[DD-RSH-CAM with spin-orbit coupling] Ca3AsCl3 (Pm-3m): computed energy by which the lowest direct gap exceeds the band gap with the DD-RSH-CAM functional = 0.00 eV